Calculated properties

With DFT (PBEsol), we obtain for SrZrO2 in R3m a lowest zone-centre optic mode frequency (negative when imaginary) of 90.50 1/cm.
Calculations on the B31 NiSi (001) surface (11.2 Å slab) with DFT (r2SCAN) (remark: doubtful: it includes the strain energy of another functional's geometry) yield a specific surface energy of 2.07 J m⁻².
With DFT (PBEsol), we obtain for the (010) surface plane of alumotantite (AlTaO4) (11.3 Å slab) an EA of 3.80 eV.
With DFT (r2SCAN), we obtain for InGaAs2 in P1 a calculated highest occupied to lowest unoccupied eigenvalue gap of 0.146 eV.
Calculations on Sc substituting for Hf in rock-salt HfN in Fm-3m (1 in 16) with DFT (PBE) yield a lattice constant a of 4.532 angstrom, a mean distance between the dopant and its 6 nearest neighbours of 2.267 angstrom and an atomic volume change ΔΩ/Ω_0 of -0.161 %.
With DFT (LDA), we obtain for ordered Sc0.25In0.25Al0.5N in P2/m (remark: doubtful) a conduction-band effective mass of 0.54 m₀.
With PBE+D3, we obtain for ordered Mg0.5Cd0.5ZnSiO4 in C2/m a volume per atom of 10.4 Å^3/atom.
Calculations on the A-Gd2O3 (0001) surface (17.9 Å slab) with DFT (PBE) yield a mean NN distance of 2.326 angstrom, a height difference between the highest and lowest nuclei in the film of 16.20 angstrom and a minimum distance between any two atoms of 2.252 angstrom.
With PBE+D3(BJ), we obtain for the In2AlPSb2 (010) surface in Cm (6.6 Å slab) an EA of 4.63 eV.
Calculations on Pt5HgP in P4/mmm with DFT (r2SCAN) yield a lattice constant a of 3.934 angstrom and a c lattice constant of 7.195 angstrom.
Calculations on the (100) surface of Mg2SnSiN4 in I-4 (4.7 Å film) with DFT (PBEsol) yield a valence band maximum below the vacuum level of 4.44 eV.
Calculations on Cl_C in rock-salt NbC in Fm-3m (with 12.5% chlorine) with DFT (LDA) yield a density of states within about 0.4 eV of the Fermi energy of 0.452 states/eV per atom.
With r2SCAN+D3(BJ), we obtain for the Ca2PI (11-20) surface in R-3m (17.2 Å slab) a calculated direct band gap of 1.743 eV.
Calculations on neutral Sb_i in Pd2BiSb in P-6m2 (calculated in a cell of 32 atoms) with DFT (PBE) yield a displacement d_max of the most displaced host atom of 2.576 angstrom.
With DFT (PBEsol), we obtain for neutral V_Co in Ru2CoNiAl4 in R-3m (32 atoms per supercell, pure elements as reference) a ΔE_f of 1.80 eV.
With DFT (PBEsol), we obtain for a neutral C-on-Si antisite in TiSiC2 in P63mc (32-atom cell) an average displacement of first-nearest-neighbor atoms away from the defect site of -0.206 angstrom and a displacement d_max of the most displaced host atom of 0.297 angstrom.
With DFT (LDA), we obtain for the TiMoSi2 (010) surface in P-6m2 (8.8 Å slab) (remark: doubtful: it includes the strain energy of another functional's geometry) a specific surface energy of 2.37 J m⁻².
Calculations on In_Al (next to 9 Al and 5 Ru) in Ru2Al3 in I4/mmm (1 out of 27) with r2SCAN+D3(BJ) yield a density of states within about 0.4 eV of the Fermi energy of 0.282 states/eV per atom.
With RPBE, we obtain for a two-dimensional crystal of WSSe in P-3m1 (number of layers: 4) a valence band maximum below the vacuum level of 5.10 eV.
Calculations on the WMo2Si6 (001) surface in C222 (19.7 Å slab) with DFT (PBEsol) yield a vacuum work function of 4.27 eV.
Calculations on a (11-20) film of BAlN2 (about 9 Å thick (on the ordered crystal's own axes), with Sb for the outermost Al) with GLLB-SC yield a calculated direct band gap of 5.562 eV.
With DFT (PBE), we obtain for the Bi2Te3-type In2Te3 (11-20) surface in R-3m (6.4 Å slab) a mean NN distance of 2.903 angstrom, a height difference between the highest and lowest nuclei in the film of 4.609 angstrom and a minimum distance between any two atoms of 2.820 angstrom.
Calculations on the Sc2Pt3Si2 (010) surface in Pbam (13.1 Å slab) with DFT (LDA) (remark: doubtful: it includes the strain energy of another functional's geometry) yield a specific surface energy of 2.08 J m⁻².
With PBE+D3(BJ), we obtain for ordered In0.5Ga0.5S0.5Se0.5 in R3m a c13 of 11.71 GPa, a c33 of 36.98 GPa and a c44 of 11.60 GPa.
Calculations on SrPbLa4O8 in Amm2 with BLYP (remark: doubtful: the cell and its end members may not have kept one structure) yield a mixing energy relative to SrLa2O4 and PbLa2O4 in the Cmcm structure of 0.253 meV per atom.
Calculations on ZnCd7Te8 in P3m1 with bond-order (force field) yield a volume per atom of 33.2 Å^3/atom.
Calculations on a two-dimensional crystal of PbBr2 in P63mc (1-layer-thick film) with HSE06@PBE yield a valence band maximum below the vacuum level of 7.61 eV.
Calculations on the Au2CuSn3 (10-10) surface in P-3m1 (11.1 Å slab) with vdW-DF-cx yield a density of states within about 0.2 eV of the Fermi energy of 0.462 states/eV per atom.
Calculations on the HfRh3 (111) surface in Pm-3m (9.1 Å slab) with DFT (PBE) yield a density of states within about 0.2 eV of the Fermi energy of 1.040 states/eV per atom.
With PET-MAD-S 1.6 (machine-learned potential), we obtain for the MgTa2O6 (001) surface in P42/mnm (13.8 Å slab) a specific surface energy of 2.30 J m⁻².
With DFT (PBE), we obtain for Cs2CuF6 in Fm-3m (remark: doubtful) a density of states within about 0.4 eV of the Fermi energy of 0.330 states/eV per atom and a near-E_F spin polarization of 87.32 %.
Calculations on the PdPb2 (101) surface in I4/mcm (11.1 Å slab) with PET-OMAD-S (machine-learned potential) yield a specific surface energy of 0.55 J m⁻².